AtIBr2 in Cmc21 was studied in rVV10, where its hole mass (harmonic mean over directions) equals 1.326 m_e, its shear modulus (Hill average) equals 5.75 GPa, its Young's modulus (Hill average) equals 15.03 GPa and its Poisson's ratio (Hill average) equals 0.308.

α-rhombohedral B was studied in PBEsol, where its hole mass (harmonic mean over directions) equals 0.275 m_e. Measurements on B (β-rhombohedral, R-3m) find a hole mass of 1.8 m_e.

C₁₀H₄N₂S₂ in P2₁/c (ε_biax = +1% in the (010) plane) was studied in r2SCAN+D3(BJ), where its hole mass (harmonic mean over directions) equals 2.694 m_e.

Pb₄CdSe₃Te₂ in R-3m was studied in optB88-vdW, where its hole mass (harmonic mean over directions) equals 0.249 m_e.